Calculated properties

Crystal	Symmetry	System	Method	Electron affinity [eV]
SnHf2S5Se	-	freestanding sheet	rSCAN	5.5
InGaSe2	P3m1	sheet, 2 layers	rev-vdW-DF2	4.9
ZnLiKTe2(100)	C2/m	film thickness 6.0 Å	optB86b-vdW	2.6
Tl2Na3Br5(100)	C2/m	film thickness 6.3 Å	r2SCAN meta-GGA	2.8